DFT results

formula	symmetry	system	method	result
Ti3VWC5	R3m	P substituting for C (site 4 of 5), 1 in 20	N12	density of states within about 0.4 eV of the Fermi level 0.323 states/eV per atom
MnAu2Al	P63/mmc	neutral aluminum-on-manganese antisite, 32 atoms per supercell	HISS	density of states within about 0.4 eV of the Fermi level 0.183 states/eV per atom; spin polarisation near the Fermi level 10.89 %; net spin moment of the cell 32.52 μB; largest spin moment on one atom 4.647 μB